Simulation summary

Crystal, Space group, System, Method, Remark, Strain normal to the (0001) plane [%]
Li3Ni3AgO8, R-3m, +3% equibiaxial strain in (0001), DFT-PBEsol, -, -2.373
HfWCSi, R3m, -1% equibiaxial strain in (0001), DFT-PBEsol, -, 1.308
VCl3, R-3, +1.5% biaxial strain in the (0001) plane, rVV10, not the ground state, -0.656
YTaAg2Cu8, R3m, -1% equibiaxial strain in (0001), DFT (r2SCAN), -, 0.832
NbMoN2, P-6m2, -1% biaxial strain in the (0001) plane, DFT-PBEsol, -, 0.711
Ba2LaSbO6, R-3, +1% equibiaxial strain in (0001), DFT-PBE, -, -0.929
CoNi3Si4, R3, -0.5% equibiaxial strain in (0001), DFT-PBEsol, -, 0.465
NiMn, R-3m, -1.5% equibiaxial strain in (0001), DFT (LDA), -, 0.820
In2CS, R3m, +2% biaxial strain in the (0001) plane, DFT-PBEsol, -, -1.067
4H-gallium(II) selenide, -, +4.5% equibiaxial strain in (0001), PBE+D3(BJ), -, -3.140
TaMoSe4, P-6m2, -2.25% biaxial strain in the (0001) plane, PBE+D3(BJ), -, 0.782
ScIn2GaN4, P3m1, +1.2% biaxial strain in the (0001) plane, DFT-PBE, -, -0.927
ordered SnS1.5Se0.5, P3m1, -1% equibiaxial strain in (0001), PBE+D3(BJ), -, 0.777
NiAs-type niobium monosulfide, P63/mmc, +1% equibiaxial strain in (0001), DFT (r2SCAN), -, -0.768
ordered Ta0.5Nb0.5Co2, P-3m1, -1% equibiaxial strain in (0001), DFT-PBE, -, 0.776
GeSi9C2, P3m1, +0.75% biaxial strain in the (0001) plane, DFT-PBE, -, -0.288